1. adsorbed Cl atom on the Si-terminated TaSi$_2$(10-12) surface precovered with 6.5 I atoms/nm², slab area 1.53 × 10⁻¹⁴ cm² per cell: rev-vdW-DF2 (remark: the surface itself rearranges; the search may have missed a lower arrangement of the layer) shortest bond from adsorbate Cl to surface Si 2.28 Å, shortest bond from adsorbate Cl to surface Ta 2.62 Å
2. atomic Cl adsorbed on Si-terminated CoSi2(111) precovered with 2.7 Me-amd per nm², 1.49 nm² cell, Me-amd: N,N'-dimethylacetamidinate: rev-vdW-DF2 (remark: the layer rearranges into a lower form than its reference; the layer has a lower arrangement that the search missed) shortest bond from adsorbate Cl to surface Si 2.22 Å